Simulation summary

formula	space group	method	remark	result
ordered In0.75Ga0.25Sb	I-42m	r²SCAN+rVV10	-	rms displacement along one axis at 298 K (In) 0.123 Å; rms displacement along one axis at 298 K (Ga) 0.117 Å; rms displacement along one axis at 298 K (Sb) 0.111 Å
Ca4GeS5	I4	DFT-r2SCAN	-	static dielectric constant 42
Rh8Ca3B6	Fmmm	DFT-r2SCAN	-	plasma energy (a) 3.6 eV; plasma energy (b) 3.2 eV; plasma energy (c) 3.3 eV
InCuP2Se6	P-31c	r²SCAN + SOC	The undoped crystal's own electrons and holes change the coefficient by 10 μV/K or more up to 10¹⁹ per cm³ at 600 K and up to 10²⁰ at 900 K, and the second set's often at heavier doping and lower temperature too. Those values, of which some even have their sign reversed, hang on the gap, and on giving electrons and holes the same relaxation time. r2SCAN usually makes a gap too narrow. HSE06 gives these bands a gap of 1.22 eV	undoped Seebeck coefficient with scattering by density of states (300 K) -844 μV/K; undoped Seebeck coefficient with scattering by density of states (600 K) -382 μV/K; undoped Seebeck coefficient with scattering by density of states (900 K) -232 μV/K